Calculated properties

Calculations on a Zn atom (bonded to 5 O; 2.34 Å from the defect) at interstitial H (charge -1; as a hydroxyl; nearest metals Zn at 2.3 Å, Ga at 2.5 Å, Zn at 2.8 Å, Ga at 2.9 Å and Ga at 3.2 Å) in amorphous InGaZnO4 with HSE06 on r2SCAN geometries (remark: such values missed their lab check; a learned potential made the glass; it may ionize in a larger cell; metals trap two of the electrons, and in HSE06 such forms are almost never as stable as charge +1; includes a lasting rearrangement of the glass) yield a ⁶⁷Zn quadrupole coupling C_Q (eQV_zz/h) of -21.8 MHz.